Compound	System	Theory	Remark	Molecular E_ads, negative for exothermic adsorption [eV]
amorphous Al2O3 with 7.2 OH per square nanometre, following O-H* + WF6 → O-WF5* + HF	H2 adsorbed, surface cell area 1.11 nm²	rev-vdW-DF2//r2SCAN+rVV10	not checked against measurements; one patch of a glass that a learned potential made; the precursor's own reaction is doubtful; the slab has a lower form	-0.12